Simulation summary

bond scission of adsorbed CH3NCH that gives CH3NC* and H* on ruthenium (0001) | r2SCAN+rVV10//rev-vdW-DF2 (remark: the same calculation in rev-vdW-DF2 missed its lab check) | activation barrier from the adsorbed reactant: 0.71 eV
Ir(111) with 5.9 Cl/nm² on the terrace, etch step *IrCl2 + *Cl → IrCl3(g) (the Ir is an adatom, and takes Cl from the terrace), 1.02 nm² cell | r2SCAN+rVV10 (remark: not checked against measurements; the open-shell product is less sure) | reaction energy (to the separated products): 4.29 eV | desorption energy of the gaseous product: 4.51 eV | desorption energy of the gaseous product (from its lowest adsorbed form found): 4.61 eV
a-In–Ga–Zn–O with cation ratio In:Ga:Zn = 1:2:1, O atom (bonded to 1 In, 1 Ga and 2 Zn at 1.82 to 2.30 Å), defect-free, quenched sample 2 | r²SCAN (remark: such values missed their lab check; a learned potential made the glass) | quadrupole coupling C_Q of ¹⁷O: -3.43 MHz | field-gradient asymmetry η: 0.68
PtCl2(CO)2 + CH3CH(CH3)OH → Pt(CH3CH(CH3)O)Cl(CO)2 + HCl (protonolysis, gas phase) | r2SCAN-D4//ωB97X-D3(BJ) (remark: the same calculation in ωB97M-V missed its lab check on transition metals' reaction enthalpies) | reaction enthalpy at 298 K: 64.9 kJ/mol
α-quartz SiO2 [P3221], Ge on Si's site next to a vacancy of O, charge -1, spin 1/2, about C1 symmetry, nucleus: O with 2 Si at 1.60 to 1.66 Å, 3.45 Å from the atom with the most spin | HSE (remark: a lower, rearranged state exists) | principal ¹⁷O hyperfine value (smallest in size): -30.9 MHz | principal ¹⁷O hyperfine value (middle in size): -31.1 MHz | principal ¹⁷O hyperfine value (largest in size): -36.9 MHz | core-polarization part of the isotropic ¹⁷O hyperfine coupling: 0.47 MHz
bare α-Al2O3(0001), surface Al atom (bonded to 3 O, and to O of the adsorbate; 0.3 Å above the adsorbate-free surface's top heavy atom) beside reacted hexafluoroacetylacetone (enol) (split into C5HF6O2 (on Al) and H (on O)), coverage 0.73 per nm² | r2SCAN ΔSCF on r2SCAN+rVV10 geometries (remark: its lab check passed, but had no case like this; its calibration, in a metal, may not carry over; other products may be lower) | core-level Al 2p3/2 binding energy (from the vacuum level of the adsorbate-free surface, calibrated to one measured line): 78.92 eV
bond-breaking step that turns adsorbed CH2N into adsorbed HCN plus hydrogen adatom on Ni/Si-terminated NiSi(111) | r2SCAN+rVV10//rev-vdW-DF2 (remark: not checked against measurements) | reaction energy (each species adsorbed separately): -0.13 eV
rhombohedral lanthanum aluminum oxide, V_O center, in its lowest form at each charge | DD-r2SCAN (remark: rough, as the host's stress is far from linear; not checked against measurements) | relaxation volume (charge 0): -1.2 Å³ | slope of the formation energy with tensile biaxial strain in the (001) plane (charge 0): 38 meV/% | slope of the formation energy with tensile strain under uniaxial stress along [100] (charge 0, minimum over orientations): -31 meV/% | slope of the formation energy with tensile strain under uniaxial stress along [100] (charge 0, maximum over orientations): 29 meV/%
Ir self-interstitial diffusion along a grain boundary in CsCl-type IrAl (Σ3 symmetric tilt, plane (111), axis [1-10]) | r²SCAN (remark: not checked against measurements) | segregation energy from the same defect in bulk IrAl (negative if bound): -8.91 eV
formation of the HOCH2CH2O⁺/H⁻ ion pair (cation rearranged) in electron collisions with free HOCH2CH2OH molecules, parent molecule: ethylene glycol | ωB97M-V//ωB97X-D3(BJ) (remark: not checked against measurements) | thermochemical threshold energy at 0 K: 10.06 eV
wurtzite-structure Al0.75Sc0.25N with 2.08% of its cation sites occupied by Lu, stress-free, one quasi-random Al35Sc12LuN48 cell, single domain | GGA-PBEsol (remark: the same calculation in r2SCAN+rVV10 missed its lab check) | piezoelectric constant d33: 18.7 pm/V | piezoelectric constant d31: -7.0 pm/V | piezoelectric constant d15: -3.0 pm/V | piezoelectric constant d33,f of a clamped film (along c): 10.66 pm/V
Cl/Si(100)-(2×1) with Cl-Si-Si-Cl dimers, etch step (*Si)2(*SiCl)Si• + CF4(g) → (*Si)2(*SiCl)SiF + CF3(g) (the dangling bond taking F from CF4), 1.18 nm² cell | RPBE//r2SCAN+rVV10 (remark: r2SCAN+rVV10 missed its lab check on barriers; semilocal DFT tends to lower or remove radicals' barriers) | activation barrier (from the adsorbed state): 1.10 eV | transition-state energy (relative to the separated reactants): 1.17 eV | reverse barrier (from the adsorbed products): 1.28 eV | overall barrier (largest rise from any state to a later one, desorption included): 1.17 eV
bare Ag(111), ordered monolayer of the thiol C11H24S (R-SH → RS* + ½ H2, R = undecyl), 4.63 molecules per nm², 1 per cell | optB88-vdW on rev-vdW-DF2 geometries (remark: not checked against measurements; without the metal adatoms that real thiolates bind) | reaction energy per molecule (from the uncoated surface and the gas, negative if favourable): -1.95 eV
the gas-phase dissociative ionization e⁻ + RuF4 → RuF3⁺ + F + 2 e⁻ | r2SCAN-D4//ωB97X-D3(BJ) (remark: not checked against measurements; a ground state's spin is unsure) | thermochemical threshold energy at 0 K: 14.31 eV
gas-phase reaction InCl2 → InCl + Cl | a collision-limit estimate on r2SCAN-D4//PBE0-D3(BJ) (remark: not checked against measurements) | log10 of an upper bound on the high-pressure rate constant in s⁻¹ (200 °C): -7.1 | log10 of an upper bound on the high-pressure rate constant in s⁻¹ (300 °C): -3.2 | log10 of an upper bound on the high-pressure rate constant in s⁻¹ (400 °C): -0.5
oxygen vacancy (V_O) in low-density amorphous InGaZnO4 (ρ = 5.53 g/cm³) | HSE (remark: a learned potential made the glass; not checked against measurements; the RPA puts such levels lower in energy; some of its traps are shallow in r2SCAN, and may ionise in a larger cell) | standard deviation over sites of the transition level (+2/0): 0.27 eV | standard deviation over sites of the transition level (+2/0, after any downhill hop at each charge): 0.28 eV | standard deviation over sites of the transition level (+2/0, with both charges kept at one site): 0.29 eV
SiF4 adsorbate on (021)-oriented C49 TiSi2 terminated by its Si plane (lattice constants a < c < b) | RPBE//rev-vdW-DF2 (remark: the same calculation in rev-vdW-DF2 missed its lab check) | adsorption energy (negative if bound): 0.06 eV | formation energy (against HF(g), SiH4(g) and H2(g)): -4.57 eV
bare W(110) slab, MoO2Cl2 adsorbed on a full inhibitor layer of bis(dimethylamino)dimethylsilane (bound by SiMe2(NMe2)2 → SiC4H12N* + C2H6N*; 1.3 per nm²), less one molecule per cell,, 1.48 nm² cell | optB88-vdW//r2SCAN+rVV10 (remark: not checked against measurements) | molecular adsorption energy (negative if bound): -4.01 eV
Ru(CO)4⁺ + PF3 dissociation channel of isolated Ru(CO)4(PF3)⁺ | ωB97M-V//ωB97X-D3(BJ) (remark: not checked against measurements; far from the other functionals) | dissociation energy at 0 K: 1.16 eV
gas-phase electron-impact dissociative ionization e + SiF2Cl → SiF2⁺ + Cl + 2e | CCSD(T)//ωB97X-D3(BJ) (remark: not checked against measurements) | thermochemical threshold energy at 0 K: 13.35 eV
amorphous SiOₓ with x = 1.5 (modelled as Si44O66), reaction Si-O + H2O → Si-OH + H-O of one molecule with one Si-O bond, at one 1.65 Å bond picked for a low transition state, with the attacked Si bonded to 3 O and 1 Si, and the leaving O to 2 Si at an angle of 121° to the bond | r2SCAN+rVV10 (remark: this method missed its lab check on reaction energies; the glass is a bond-switching model) | reaction energy (from the free gas and the empty glass, negative if favourable): -0.22 eV
B_Nb defect 3.3 Å beneath the Si-terminated (10-12) surface of NbSi2, B relaxes off the site | rev-vdW-DF2 (remark: metastable, as the impurity lies lower away from the site) | height of B above the clean surface's top atoms: -3.21 Å | displacement of B from the lattice site: 1.19 Å | distance from B to the nearest Si: 2.04 Å | Bader charge of B: -1.31 e | largest displacement of a host atom: 1.05 Å
amorphous oxide of Ga and Zn in the atomic ratio 5:1, O atom (neighbours Ga at 1.79 Å (which has 3 O), Ga at 1.82 Å (4 O), Zn at 2.08 Å (5 O); 3.11 Å from the defect) at an O vacancy holding one H (charge 0; as H on metal; the missing O was bonded to 2 Ga and 1 Zn; nearest metals Ga at 1.8 Å, Ga at 2.0 Å, Zn at 2.4 Å, Ga at 3.1 Å and Ga at 3.1 Å) | HSE06 on r2SCAN geometries (remark: a learned potential made the glass; this form is never the stable one in HSE06) | net s spin on the atom (in its PAW sphere): 0.002 electrons | net p spin on the atom (in its PAW sphere): 0.059 electrons
gas-phase dissociative ionization e⁻ + iPr → CMe2 + H⁺ + 2 e⁻, parent molecule: isopropyl radical | CCSD(T)//ωB97X-D3(BJ) (remark: not checked against measurements; a ground state's spin is unsure) | thermochemical threshold energy at 0 K: 17.98 eV